DFT-r2SCAN run on In4AlAsSb4 (space group P1), Pb substituting for In (site 4 of 4), 1 in 12 (remark: doubtful) finished: substitution energy = 1.05 eV
DFT (LDA) run on Au2Cu (space group I4/mmm, no. 139), Ni substitutional on Au (NiAu), 1 in 18 (remark: doubtful: the cells may differ in a second way, such as a distortion that only some of them made, so their differences needn't come from the stated change) finished: density of electronic states g(E) within roughly 0.4 eV on either side of the Fermi level = 0.314 states/eV per atom
DFT-r2SCAN run on Sr2Cu3ZnSn4 (space group P-4m2, no. 115), neutral Sn vacancy (VSn) (site 1 of 3), 30-atom cell, from the pure elements finished: formation enthalpy = 1.21 eV
DFT-PBEsol run on Sb5Se5S2 (space group C2/m) finished: formation energy from the elements = -0.20 eV/atom
DFT (LDA) run on gold (space group Im-3m, no. 229), substitutional Re atom (ReAu), 1 in 32 finished: density of electronic states g(E) within roughly 0.4 eV on either side of the Fermi level = 0.359 states/eV per atom, spin polarization near the Fermi level = 2.53 %, net spin magnetization integrated over the cell = 2.517 Bohr magnetons, largest atomic spin magnetic moment = 1.694 Bohr magnetons
PET-OMat-S (machine-learned potential) run on Ta5Ru6Cu (space group Immm) finished: B0 = 238 GPa
MACE-MPA-0 (machine-learned potential) run on BaMnFeP2 (space group I-4m2), As substituting for P, 1 in 10 finished: substitution energy = 0.59 eV
PET-OMat-S (machine-learned potential) run on MnPdCo6 (space group P-6m2) finished: formation energy from the elements = 0.07 eV/atom